Computed values

compound	space group	system	method	remark	result
WMoS4	Cm	sheet, 2 layers	PBE+rVV10L	doubtful	electron affinity 4.05 eV
(1 1 0)-oriented ordered Sn0.5Ge0.5 surface	F-43m	hydrogen-terminated film, 4.4 Å thick	r2SCAN+rVV10	-	ionization energy 5.10 eV
(11-20)-oriented PbSnSSe surface	R3m	thickness t = 4.3 Å	PBE	-	ionization energy 4.70 eV
ordered W0.5Mo0.5N	P3m1	-	PBEsol	-	density of states within about 0.4 eV of the Fermi level 0.376 states/eV per atom
TiNbCo4	F-43m	neutral Ti antisite on the Nb site, 24-site supercell	rev-vdW-DF2	-	density of states within about 0.4 eV of the Fermi level 1.450 states/eV per atom; spin polarisation near the Fermi level -1.08 %; net spin moment of the cell 0.669 μB; largest spin moment on one atom 0.046 μB
ordered Sn0.25Si0.75	Pmn2_1	-	HSE06@PBE	-	calculated band gap 0.73 eV
CoAl7	P2/m	-	PBEsol	-	shortest distance between two atoms 2.561 Å
Ge5Si2C	P3m1	In substituting for Ge (site 4 of 5), 5% In	PBEsol	-	density of states within about 0.4 eV of the Fermi level 0.137 states/eV per atom